Calculated properties

We ran r2SCAN on GaAg2Y8 [C2/m, #12] and found that its compression modulus is 53 GPa.
When SrBr2 [Pnma, #62] is calculated with r²SCAN+rVV10, the average Sr Bader charge is 1.60 e and the average Br Bader charge is -0.80 e.
We ran r2SCAN on CrRaS3 [P6_3/mmc, #194] and found that its resistivity–mean free path product along the worst axis is 64.1 ×10⁻¹⁶ Ω m².
When Ba3GeS5 [I4/mcm, #140] is calculated with r²SCAN+rVV10, the average Ba Bader charge is 1.50 e, the average Ge Bader charge is 1.46 e and the average S Bader charge is -1.19 e.
When UKSbO6 [Ima2, #46] is calculated with r²SCAN shifted to the HSE06 gap, the n∞ is 1.88, the clamped-ion dielectric permittivity ε(∞) is 3.55, the refractive index at 589 nm is 1.94, the long-wavelength refractive-index anisotropy is 0.051, the 589 nm birefringence is 0.067 and the Vd is 21.
When CuYCsCl5 [C2/c, #15] is calculated with r²SCAN+rVV10 shifted to the HSE06 gap, the n at 589 nm along the indicatrix axis 29° from the crystallographic c axis is 1.73, the principal refractive index at 589 nm (49° from a) is 1.78 and the real part of the refractive index for E ∥ b at 589 nm is 1.79.
When Mg3Pt4Al [P4/mmm] is calculated with r2SCAN, the orbital-resolved DOS at EF for Pt 5d (eV⁻¹ per Pt atom) is 0.22 and the orbital-resolved DOS at EF for Al 3p (eV⁻¹ per Al atom) is 0.27.
We ran r2SCAN on Sc2Ir3Si [P63/mmc] and found that its reflectance at 450 nm is 55 %, its reflectance at 550 nm is 51 %, its reflectance at 633 nm is 54 % and its reflectance at 650 nm is 54 %.